Computed values

BaMg4Si3 (P4/mmm) by DFT (LDA) → electronic DOS in a window of about ±0.2 eV centered on the Fermi energy 0.175 states/eV per atom
InAuSb$_2$ (P3m1, No. 156) by PET-OMat-S (machine-learned potential) → single-crystal elastic constant C44 5.28 GPa
AsF$_5$ (I4/m, No. 87), +1.6% (001) biaxial strain by SevenNet-0+D3(BJ) (machine-learned potential) → strain energy per atom 0.374 meV atom⁻¹, average in-plane stress (σ$_{xx}$ + σ$_{yy}$)/2 (tensile > 0) 0.220 GPa
CO$_2$ (I$\bar{4}$2d, No. 122) by DFT (r2SCAN) → calculated direct band gap 8.973 eV
WReS$_4$, nanosheet, uniaxial strain of +2% in the sheet plane, transverse to the shortest primitive vector by DFT (LDA) → a-axis lattice constant 3.054 Å, unit cell dimension b 5.522 Å, mean nearest-neighbour distance 2.369 Å, vertical height h between the lowest and highest atoms 3.265 Å, minimum first-shell distance around S 2.357 Å, largest S–ligand distance in the first coordination shell 2.441 Å
LiBO$_2$ (P2$_1$/c, No. 14), -1% (001) biaxial strain by DFT (PBEsol) → effective mass of electrons 0.63 m_0
Ga3AlAs4 (P-4m2), -1% biaxial strain in the (001) plane by DFT (PBEsol) → strain component in the direction normal to (001) 0.951 %
PbSnAs$_2$ (R3m, No. 160) by PBE+D3 (remark: doubtful: it includes the strain energy of another functional's geometry) → enthalpy of formation 0.1 eV/atom
CaAg$_2$GeO$_4$ (I$\bar{4}$2m, No. 121), +0.8% uniaxial deformation along [100] by DFT (PBEsol) → V/N 15 Å3/atom
TiSi$_3$O$_8$ (Cmmm, No. 65), -1.6% (100) biaxial strain by rigid-ion Morse (force field) → V/N 9 Å3/atom
GaAlN2 (P3m1), -2% biaxial strain in the (0001) plane by DFT (PBEsol) → calculated direct band gap 2.880 eV
PtRuGeSi (Pmc21) by LAK (remark: doubtful: it includes the strain energy of another functional's geometry) → enthalpy of formation -0.5 eV/atom
Zr3W3Bi2 (R32) by DFT (PBE) → V/N 20 Å3/atom
ZrW$_3$Si$_8$ (Amm2, No. 38) by DFT (r2SCAN) → electronic DOS in a window of about ±0.4 eV centered on the Fermi energy 0.398 states/eV per atom
FePtAuNi (Pmmm, No. 47), pressurized to 2 GPa by DFT (PBE) → largest Ni–ligand distance in the first coordination shell 2.759 Å, volumetric strain -1.054 %
CdHgSeTe (P3m1, No. 156) by DFT (PBE) (remark: doubtful) → isotropic shear modulus μ (Hill approximation) 11.76 GPa, Hill-averaged Young's modulus 31.97 GPa, single-crystal elastic constant C11 53.25 GPa, single-crystal elastic constant C12 33.08 GPa, single-crystal elastic constant C13 25.63 GPa, single-crystal elastic constant C33 65.83 GPa
Ag2In2Sn (Cm), -1% biaxial strain in the (100) plane by DFT (PBEsol) → largest In–ligand distance in the first coordination shell 3.595 Å, strain component in the direction normal to (100) 2.026 %
SiO$_2$ (C2/c, No. 15) by DFT (PBEsol) (remark: doubtful) → harmonic mean of the directional hole effective masses 2.521 m_0
RuNiAl$_2$ (P4/mmm, No. 123), -0.8% (001) biaxial strain by DFT (PBE) → a-axis lattice constant 2.978 Å, length of lattice vector c 5.762 Å, calculated density 6.945 g/cm³, mean nearest-neighbour distance 2.551 Å, minimum first-shell distance around Al 2.550 Å, largest Al–ligand distance in the first coordination shell 2.978 Å
ordered Sn$_{0.5}$Ge$_{0.5}$ (R3m, No. 160), +1.6% biaxial strain parallel to (0001), zero out-of-plane strain by DFT (PBEsol) → electronic DOS in a window of about ±0.2 eV centered on the Fermi energy 0.125 states/eV per atom, strain energy per atom 4.880 meV atom⁻¹, average in-plane stress (σ$_{xx}$ + σ$_{yy}$)/2 (tensile > 0) 1.796 GPa
wurtzite BeSe (P6$_3$mc, No. 186), +1.5% (0001) biaxial strain by DFT (PBE) → strain energy per atom 7.326 meV atom⁻¹, average in-plane stress (σ$_{xx}$ + σ$_{yy}$)/2 (tensile > 0) 4.330 GPa
Ta$_2$O$_5$ (Cm, No. 8) by LAK → effective mass of electrons 2.55 m_0
SnS$_2$ (Fd$\bar{3}$m, No. 227) by PBE+D3(BJ) → enthalpy of formation -0.5 eV/atom [observed: SnS2 (P-3m1): formation enthalpy -167 kJ/mol (298 K)]
Zn$_6$SeTe$_5$ (P3m1, No. 156) by DFT (LDA) → V/N 26 Å3/atom
MoCoAl$_{10}$ (R$\bar{3}$, No. 148) by PET-OMat-S (machine-learned potential) → V/N 15 Å3/atom
In2GaAlO6 (Cm) by DFT (r2SCAN) (remark: doubtful: it includes the strain energy of another functional's geometry) → enthalpy of formation -2.2 eV/atom
Al$_6$Te$_2$Se$_3$S (Cm, No. 8) by r2SCAN+D3(BJ) → harmonic mean of the directional hole effective masses 0.516 m_0
SnPtSe4, sheet, -1.2% uniaxial strain in its plane, at right angles to a shortest lattice vector by DFT (PBE) → lowest optical phonon frequency at Γ (imaginary shown as negative) 77.70 cm-1
LaLuO$_3$ (P$\bar{3}$m1, No. 164) by DFT (PBE) → a-axis lattice constant 3.773 Å, length of lattice vector c 11.83 Å, calculated density 8.238 g/cm³, mean nearest-neighbour distance 2.325 Å
SnHfSi$_2$O$_8$ (Pm, No. 6), ordering with Pm symmetry, 44% of pairs unlike by hybrid DFT (HSE06) (remark: doubtful: a label or description may not fit the structure that was computed) → energy difference ΔE with respect to the Pm arrangement having 22% dissimilar-atom pairs 0.000 meV atom⁻¹
EuBi$_3$ (P4/mmm, No. 123) by DFT (r2SCAN) → electronic DOS in a window of about ±0.4 eV centered on the Fermi energy 0.864 states/eV per atom, max. atomic spin moment m$_s$ 6.889 Bohr magnetons
AgCuPdAl (F$\bar{4}$3m, No. 216) by DFT (PBEsol) → V/N 14 Å3/atom